Compound, Symmetry, System, Theory, Remark, Result, measured
InGaZnO4 (indium gallium zinc oxide), R3m, "Ge-on-Zn substitution (GeZn), 1 in 4", DFT-HSE06, -, calculated widest band gap in the vicinity of the Fermi level 1.788 eV; calculated gap between the highest occupied and lowest unoccupied levels 1.281 eV, undoped InGaZnO4 (R-3m): band gap 3.5 eV (single crystal)
MgNiP2O7, C2, -, GAM, doubtful, calculated widest band gap in the vicinity of the Fermi level 2.747 eV, -
LiCa3SbO6, R-3c, -, r2SCAN+D3(BJ)-ATM, -, calculated widest band gap in the vicinity of the Fermi level 4.537 eV; calculated gap between the highest occupied and lowest unoccupied levels 4.537 eV, -
Bi4Ta2O11, P-1, "Si-on-Bi substitution (SiBi) (site 3 of 4), 1 in 8", DFT-PBEsol, -, calculated widest band gap in the vicinity of the Fermi level 2.105 eV; calculated gap between the highest occupied and lowest unoccupied levels 0.000 eV, -